Crystal & Space group & System & Method & Remark & Result \\
\hline
ordered GeAs$_{1.5}$P$_{0.5}$ & Cm, no. 8 & temperature: 900, bands: hse06, carriers: holes, doping: 19 & AMSET without the carriers' screening of phonons (r2SCAN's bands fitted to HSE06's, with spin-orbit coupling) & - & mobility of holes at 900 K by AMSET 90 cm²/(V s); mobility of holes at 900 K by AMSET along the second-best axis 86 cm²/(V s); share of polar phonons in the pure crystal's scattering of holes at 900 K 76 %; rate at which polar phonons scatter holes in the pure crystal at 900 K 22.2 per ps; mobility with 10¹⁹ holes per cm³ at 900 K by AMSET 57 cm²/(V s); conductivity with 10¹⁹ holes per cm³ at 900 K by AMSET 91 S/cm \\
samarium oxyfluoride (SmOF) & R$\bar{3}$m, no. 166 & - & hybrid DFT (HSE06) & 4f levels left out & computed least direct gap 6.24 eV \\
Pr$_4$Zn$_3$Si$_5$ & P$\bar{6}$m2, no. 187 & - & DFT (r2SCAN) & - & shear modulus 69 GPa \\
Bi$_3$Ir$_8$Sb$_5$Se$_5$S$_3$ & R3, no. 146 & - & DFT (r2SCAN) & - & energy of formation -0.5 eV/atom \\